## Cs5AgTe3 (P-62m)
PET-OMat-S (machine-learned potential) results
ΔEf: -0.85 eV atom⁻¹

## Pb3Ge13 (P3m1), at 2 GPa
PET-OMat-S (machine-learned potential) results
mean atomic volume: 26.3 Å^3/atom

## CrF2 (chromium(II) fluoride) (P2_1/c), +2.4% biaxial strain in the (100) plane
DFT-LDA results
remark: without LO-TO splitting
highest phonon wavenumber at q = 0 (without LO–TO splitting): 493 cm^-1

## ordered CdS0.6Se0.4 (R3m)
DFT (PBEsol) results
harmonic mean of the directional hole effective masses: 0.246 m_e